Calculated properties

Formula, Case, Method, Remark, ΔRA relative to the clean boundary [fΩ m²], Area-normalized resistance [fΩ m²], Electron reflection coefficient R (mean) [%], Landauer conductance per unit cross-sectional area [×10¹⁵ S/m²]
oxygen at the (213̄1) twin interface in hexagonal close-packed ruthenium, "interstitial solute, 1.07×10¹⁴ atoms/cm²", LAK + Landauer transport, the same calculation in r2SCAN missed its lab check on pure metals' clean boundaries; may not be converged, 0.058, 0.837, 56.0, 0.6691